r²SCAN gives a neutral Pd antisite on the Ge site (Pd_{Ge}) in Pd5La2Ge2 [P4/mmm] (36-atom simulation cell, with respect to the elemental phases) a formation energy of 0.3 eV.

r²SCAN predicts that a neutral Nb antisite on the Ti site (Nb_{Ti}) in Nb2Ti [I4/mmm] (27-atom cell, Nb-rich growth conditions) has a formation energy of 0.0 eV.

r²SCAN predicts that a neutral vanadium vacancy defect (Va_{V}) in VTa5C3 [P3m1] (36-atom simulation cell, with respect to the elemental phases) has a formation energy of 4.7 eV.

HSE gives a neutral In vacancy defect (Vac_{In}) (11-fold site) in In6Pt4Ba [P-6m2] (33-atom simulation cell, with respect to the elemental phases) (remark: doubtful: it includes the strain energy of another functional's geometry) a formation energy of 2.0 eV.

r²SCAN gives a neutral Ge antisite on the vanadium site (Ge_{V}) in half-Heusler CoVGe (24-atom simulation cell, with respect to the elemental phases) a formation energy of 1.8 eV.

HSE gives a neutral O interstitial (O_{i}) in SnSrGeO5 [C2/c] (32-atom simulation cell, with respect to the elemental phases) (remark: doubtful: it includes the strain energy of another functional's geometry) a formation energy of 2.2 eV.

PET-MAD-S 1.6 (machine-learned potential) predicts that a neutral Ga vacancy (site 2 of 8) in Ga8N3P3Sb2 [Pm] (32-atom cell, from the pure elements) has a formation energy of 2.3 eV.

HSE predicts that a neutral N vacancy defect (Vac_{N}) (site 1 of 3) in Zr7CN6 [C2/m] (42-atom simulation cell, with respect to the elemental phases) (remark: doubtful: it includes the strain energy of another functional's geometry) has a formation energy of 3.2 eV.